DFT results

| compound | system | method | remark | electric quadrupole coupling constant C_Q of the O-17 nucleus [MHz] |
|---|---|---|---|---|
| non-crystalline InGaZnO4 formed by cooling at 3 kelvin per picosecond | O atom (bonded to 1 In, 1 Ga and 2 Zn at 1.84 to 2.36 Å), defect-free, quenched sample 4 | LAK on r2SCAN geometries | such values missed their lab check; a learned potential made the glass | -3.67 |